Q: What does G0W0@r²SCAN give for Li3Sc(BO3)2 (P-3, No. 147)?
A: The least direct gap by G0W0 from r2SCAN is 8.72 eV and the excess of the least direct gap over the band gap by G0W0 from r2SCAN is 0.19 eV.

Task: estimate the r²SCAN, of the electrons alone, at long wavelengths result for Tl2WO4 (P-3m1).
Answer: refractive index 1.999 and birefringence 0.011
In experiments on Tl2WO4 (phase not stated), the refractive index is 2.08 (at 589 nm).

Q: What does DFT-r2SCAN give for CaCoGeH (P4/nmm)?
A: The resistivity at 300 K is 29.6 μΩ cm.

Task: estimate the r²SCAN+rVV10 result for CsAlTiO4 (I-4, No. 82).
Answer: volume 19.6 Å³ per atom

Q: What does r²SCAN+rVV10 give for cubic CsPbBr3 (Pm-3m) (remark: without LO-TO splitting)?
A: The highest zone-center phonon frequency is 104 cm⁻¹.

Q: What does the Bethe-Salpeter equation (on r²SCAN's bands) give for Ra2LuBiO6 (Fm-3m, No. 225)?
A: The binding energy of the lowest singlet exciton by the Bethe-Salpeter equation is 0.302 eV and the height of the first bright exciton above the lowest singlet is 159 meV.

Task: estimate the a calculation of effective masses (r²SCAN on HSE06+D3's structure, without spin-orbit coupling) result for SnS (Pnma).
Answer: mean hole mass 0.28 mₑ, density-of-states mass of the electrons 0.53 mₑ, electron mass in the lightest direction 0.15 mₑ, electron mass in the heaviest direction 0.33 mₑ, electrons' distance to the next band at their edge 0.85 eV and density-of-states mass of the holes 0.63 mₑ
In experiments on it, the hole mass is 0.95 m_e (orthorhombic, density-of-states) and the electron mass is 0.45 m_e (density-of-states, approximate).

Q: What does r²SCAN+rVV10 give for LaCl2 (I4/mmm)?
A: The volume is 24.8 Å³ per atom.

Task: estimate the DFT-HSE06 result for Ba2PdTiO6 (P3m1, No. 156).
Answer: calculated least direct gap 3.90 eV, density 5.86 g/cm³ and energy above competing phases 50 meV/atom

Q: What does DFT-r2SCAN give for Ca6Y2NiPt (Amm2, No. 38)?
A: The density is 3.27 g/cm³ and the cohesive energy is 3.43 eV/atom.

Task: estimate the r²SCAN+rVV10 result for K3Au4Zn5 (P-3m1, No. 164).
Answer: net magnetic moment 0.00 μB per atom

Task: estimate the r²SCAN+rVV10 result for Cs2LiRhF6 (P-3m1, No. 164).
Answer: density 4.90 g/cm³, energy above competing phases -14 meV/atom and cohesive energy 4.13 eV/atom

Q: What does the Bethe-Salpeter equation (on r²SCAN's bands) give for Ga(NH3)F3 (Aem2, No. 39)?
A: The total oscillator strength of the first bright exciton is 0.37 per nm³, the height of the lowest singlet exciton above the lowest triplet is 570.2 meV, the best-polarised oscillator strength of the first bright exciton is 1.1 per nm³, the binding energy of the lowest singlet exciton by the Bethe-Salpeter equation is 1.122 eV and the height of the first bright exciton above the lowest singlet is 0.000 meV.

Task: estimate the DD-r²SCANH with spin-orbit coupling result for KSbS2 (C2/c).
Answer: excess of the least direct gap over the band gap by DD-r2SCANH 0.00 eV

Q: What does DFT-r2SCAN give for Li4BaZn4 (P-3m1, No. 164)?
A: The volume is 20.4 Å³ per atom.

Task: estimate the r²SCAN+rVV10 result for Re3SnAs3P3 (Fmm2, No. 42).
Answer: net magnetic moment 0.00 μB per atom